{"compound": "amorphous SiO2 with 4.1 OH per nm², carrying the product of O-H* + MoCp2H2 → O-MoH(C5H5)2* + H2", "system": "reaction MoH(C5H5)2* + H2 → MoH2(C5H5)2* + H* (with that H on an atom that held the fragment), 1.45 nm² cell, gas at 10 Pa", "method": "transition-state theory on rev-vdW-DF2//r2SCAN+rVV10", "remark": "not checked against measurements; a product has no bond to the surface, and might desorb; an approximate top, which may be no true saddle; one patch of a glass that a learned potential made; other bonds change too; the precursor's own reaction is doubtful; the slab has a lower form", "log10 of the reverse rate constant in s⁻¹ at 250 °C": 2.1}
{"compound": "wurtzite CoO(0001) with 5.7 bridging OH per nm² (a model of cobalt's native oxide), carrying the product of MoCl5 → MoCl4* + Cl*", "system": "reaction MoCl4* + H2 → MoHCl3* + HCl, 1.40 nm² cell, gas at 10 Pa", "method": "transition-state theory on HSE06-D3(BJ)//r2SCAN+rVV10", "remark": "not checked against measurements; a lower path may exist; a spin crossing wasn't calculated; other bonds change too; the precursor's own reaction is doubtful", "log10 of the reverse rate constant in s⁻¹ at 250 °C": 4.5}
{"compound": "clean (110) surface of tungsten", "system": "reaction Hf(OtBu)4 → C16H35HfO4* + H* (by C-H scission; Hf(OtBu)4 = tetrakis(tert-butoxo)hafnium) at a full inhibitor layer of ethanol (bound by EtOH → C2H5O* + ½ H2; 6.7 per nm²), 1.48 nm² cell, gas at 10 Pa", "method": "transition-state theory on rev-vdW-DF2//r2SCAN+rVV10", "remark": "not checked against measurements; a product has no bond to the surface, and might desorb; an unconfirmed saddle; with estimated vibrations", "log10 of the reverse rate constant in s⁻¹ at 250 °C": 5.9}
{"compound": "a-HfO2 with an OH site density of 6.7 sites/nm²", "system": "reaction O-H* + Hf(NMe2)4 → O-Hf(NMe2)3* + HNMe2 (Hf(NMe2)4 = tetrakis(dimethylamido)hafnium) at a full inhibitor layer of iodoethane (bound by EtI → C2H5* + I*; 1.7 per nm²), 1.19 nm² cell, gas at 10 Pa", "method": "transition-state theory on HSE06-D3(BJ)//r2SCAN+rVV10", "remark": "not checked against measurements; one patch of a glass that a learned potential made; other bonds change too; with estimated vibrations", "log10 of the reverse rate constant in s⁻¹ at 250 °C": 9.1, "Arrhenius-form activation energy for release of the gaseous product from the surface at 250 °C [eV]": 0.80, "common logarithm of k_des in s⁻¹ for the volatile product at 250 °C": 11.6, "log10 of the reactive sticking probability at 250 °C": 0.0}
{"compound": "clean (110) surface of molybdenum", "system": "reaction Mo(cht)(CO)3 → Mo(cht)(CO)2* + CO* (Mo(cht)(CO)3 = tricarbonyl(cycloheptatriene)molybdenum) at a full inhibitor layer of pyridine (bound by pyridine → C5H4N* + ½ H2; 4.6 per nm²), less one molecule per cell,, 1.54 nm² cell, gas at 10 Pa", "method": "transition-state theory on optB88-vdW//r2SCAN+rVV10", "remark": "not checked against measurements; a spectator ligand has slipped on or left its metal; from a constrained structure, not a true saddle; the inhibitors move aside, over an unknown barrier; the top may be a constrained point on the way into the layer; with estimated vibrations", "log10 of the reverse rate constant in s⁻¹ at 250 °C": -8.4}
{"compound": "clean (111) surface of copper", "system": "reaction [C11H19O2]* + Hf(NMe2)4 → NMe2* + [C11H19O2]Hf(NMe2)3* (Hf(NMe2)4 = tetrakis(dimethylamido)hafnium) at a full inhibitor layer of 2,2,6,6-tetramethyl-3,5-heptanedione (enol) (bound by Hthd → C11H19O2* + ½ H2; 1.3 per nm²), 1.48 nm² cell, gas at 10 Pa", "method": "transition-state theory on r2SCAN+rVV10", "remark": "not checked against measurements; a product has no bond to the surface, and might desorb; an unconfirmed saddle; with estimated vibrations", "log10 of the reverse rate constant in s⁻¹ at 250 °C": 5.7}
{"compound": "amorphous Al2O3 with 7.2 OH per nm²", "system": "reaction OH* + PhCOOH → C7H5O2* + H2O (PhCOOH = benzoic acid), 1.11 nm² cell, gas at 10 Pa", "method": "transition-state theory on rev-vdW-DF2//r2SCAN+rVV10", "remark": "this method missed its lab check on sticking probabilities; a lower path may exist; an unconfirmed saddle; one patch of a glass that a learned potential made; the slab has a lower form; with estimated vibrations", "log10 of the reverse rate constant in s⁻¹ at 250 °C": 12.1, "log10 of the reactive sticking probability at 250 °C": 0.0}
{"compound": "amorphous Si3N4 with 4.3 NH2 and 4.3 NH per nm²", "system": "reaction N-H* + Zr(NMe2)4 → N-Zr(NMe2)3* + HNMe2 (Zr(NMe2)4 = tetrakis(dimethylamido)zirconium), 1.16 nm² cell, gas at 10 Pa", "method": "transition-state theory on HSE06-D3(BJ)//r2SCAN+rVV10", "remark": "r2SCAN+rVV10 missed its lab check on sticking probabilities; crowded by its periodic images; includes a surface proton's move; its edge-sharing tetrahedra may be unusually reactive; one patch of a glass that a learned potential made; the slab has a lower form", "log10 of the reverse rate constant in s⁻¹ at 250 °C": 12.5}
{"compound": "clean (0001) surface of ruthenium", "system": "reaction Ru(chd)(CO)3 → Ru(chd)(CO)2* + CO* (Ru(chd)(CO)3 = tricarbonyl(1,3-cyclohexadiene)ruthenium) at a full inhibitor layer of butanethiol (bound by BuSH → C4H9S* + ½ H2; 5.7 per nm²), 1.57 nm² cell, gas at 10 Pa", "method": "transition-state theory on optB88-vdW//r2SCAN+rVV10", "remark": "not checked against measurements; a spectator ligand has slipped on or left its metal; from a constrained structure, not a true saddle; the inhibitors move aside, over an unknown barrier; the top may be a constrained point on the way into the layer; with estimated vibrations", "log10 of the reverse rate constant in s⁻¹ at 250 °C": -5.8}
{"compound": "Cu2O(100) with 5.6 bridging OH per nm² (a model of copper's native oxide)", "system": "reaction O-H* + TiCl4 → O-TiCl3* + HCl, 1.43 nm² cell, gas at 10 Pa", "method": "transition-state theory on rev-vdW-DF2//r2SCAN+rVV10", "remark": "this method missed its lab check on sticking probabilities; other bonds change too; with estimated vibrations", "log10 of the reverse rate constant in s⁻¹ at 250 °C": 5.2}
{"compound": "clean TiN(100)", "system": "reaction [C6H13S]* + Ru(tmm)(CO)3 → [C6H13S]Ru(tmm)(CO)2* + CO (Ru(tmm)(CO)3 = tricarbonyl(trimethylenemethane)ruthenium) at a full inhibitor layer of hexanethiol (bound by HexSH → C6H13S* + ½ H2; 5.6 per nm²), less one molecule per cell,, 1.78 nm² cell, gas at 10 Pa", "method": "transition-state theory on rev-vdW-DF2//r2SCAN+rVV10", "remark": "not checked against measurements; a higher saddle may lie on the way; an unconfirmed saddle; other bonds change too; with estimated vibrations", "log10 of the reverse rate constant in s⁻¹ at 250 °C": 6.4, "log10 of the reactive sticking probability at 250 °C": -33.5}
{"compound": "hydroxylated hexagonal La2O3(0001), with 10.0 OH per nm²", "system": "reaction HfCl4 → HfCl3* + Cl*, 1.20 nm² cell, gas at 10 Pa", "method": "transition-state theory on HSE06-D3(BJ)//r2SCAN+rVV10", "remark": "r2SCAN+rVV10 missed its lab check on sticking probabilities; other bonds change too; the slab has a lower form; the surface has many forms, and lower ones may exist", "log10 of the reverse rate constant in s⁻¹ at 250 °C": 2.5}
{"compound": "clean (111) surface of platinum", "system": "reaction Hf(NMe2)4 → C8H23HfN4* + H* (by C-H scission; Hf(NMe2)4 = tetrakis(dimethylamido)hafnium) at a full inhibitor layer of ethanol (bound by EtOH → C2H5O* + ½ H2; 4.2 per nm²), less one molecule per cell,, 1.67 nm² cell, gas at 10 Pa", "method": "transition-state theory on r2SCAN+rVV10", "remark": "not checked against measurements; from a constrained structure, not a true saddle; with estimated vibrations", "log10 of the reverse rate constant in s⁻¹ at 250 °C": 7.7, "log10 of the reactive sticking probability at 250 °C": 0.0}